Computed values

rock-salt InAs (space group Fm-3m) | PBE | C44 15.28 GPa | isotropic Poisson ratio (VRH) 0.321 | speed of sound (longitudinal, polycrystalline) 3.792 km s⁻¹ | transverse sound velocity vt of the polycrystalline aggregate 1.946 km s⁻¹ | ΘD (elastic) 225.7 K [experiment: InAs (F-43m): Poisson's ratio = 0.28 (polycrystal), longitudinal speed of sound = 4.28 km/s, transverse speed of sound = 2.35 km/s; InAs (zinc blende, F-43m): Debye temperature = 247 K]
rutile titania (space group P4₂/mnm, tetragonal), +0.75% (001) biaxial strain | PET-OMat-S (machine-learned potential) | strain energy 1.298 meV atom⁻¹ | ⟨σ∥⟩ (tension positive) 2.519 GPa
PbSiCSn (space group Cm, monoclinic), under 1 GPa pressure | r2SCAN | calculated bandgap 0.00 eV
TiTa₂NbC₄ (space group Cmmm, orthorhombic), strained +4.5% in shear between [100] and [001] | PBEsol | average DOS within approximately ±0.2 eV of the Fermi level 0.334 states/eV per atom | strain energy 19.72 meV atom⁻¹ | shear stress τ 13.20 GPa